Calculated properties

α-cristobalite SiO2(101) with 4.9 single silanols per nm², band of the O-H stretch of weakly hydrogen-bonded OH bonded to Si (the lower in wavenumber of 2 such; 3 modes per cell) at the reacting site before the step O-SiMe3* + WF6 → O-WF5* + SiMe3F (earlier: SiMe3(NMe2) binds at O-H and loses NMe2 as HNMe2), 1.6 nm² cell by r²SCAN+rVV10 (remark: such values missed their lab check in r2SCAN+rVV10; rough for a hydrogen-bonded group) => anharmonic wavenumber ν̃_anh (Morse approximation) 3495 1/cm